{"formula": "orthorhombic Hf5Bi", "sg": "Cmmm, #65", "xc": "r2SCAN", "interband ε2 (3 eV)": 17, "interband ε2 (5 eV)": 12}
{"formula": "rhombohedral V2MoCr", "sg": "R-3m, #166", "xc": "r2SCAN", "interband ε2 (0.5 eV)": 80, "interband ε2 (0.75 eV)": 52, "interband ε2 (1 eV)": 56, "interband ε2 (1.25 eV)": 43, "interband ε2 (1.5 eV)": 28, "interband ε2 (2 eV)": 31}
{"formula": "Ag2Zn", "sg": "C2/c", "xc": "r2SCAN", "interband ε2 (0.5 eV)": 42, "interband ε2 (0.75 eV)": 47, "interband ε2 (1 eV)": 41, "interband ε2 (1.25 eV)": 27, "interband ε2 (1.5 eV)": 18, "interband ε2 (2 eV)": 5.6}
{"formula": "Ta2Ni3Rh3", "sg": "Pmmm", "xc": "r2SCAN", "interband ε2 (3 eV)": 31, "interband ε2 (5 eV)": 9.5}
{"formula": "trigonal In2Ga7", "sg": "P-31m, #162", "xc": "r2SCAN", "interband ε2 (3 eV)": 9.9, "interband ε2 (5 eV)": 1.6}
{"formula": "Hf2SnB", "sg": "P63/mmc", "xc": "r2SCAN", "interband ε2 (3 eV)": 15, "interband ε2 (5 eV)": 11}
{"formula": "Rh5Al2As", "sg": "Pbam", "xc": "r2SCAN", "interband ε2 (0.5 eV)": 59, "interband ε2 (0.75 eV)": 38, "interband ε2 (1 eV)": 31, "interband ε2 (1.25 eV)": 32, "interband ε2 (1.5 eV)": 29, "interband ε2 (2 eV)": 29}
{"formula": "monoclinic ScSeS", "sg": "P21, #4", "xc": "r2SCAN", "interband ε2 (0.5 eV)": 0.02, "interband ε2 (0.75 eV)": 0.02, "interband ε2 (1 eV)": 0.03, "interband ε2 (1.25 eV)": 0.17, "interband ε2 (1.5 eV)": 0.30, "interband ε2 (2 eV)": 0.96}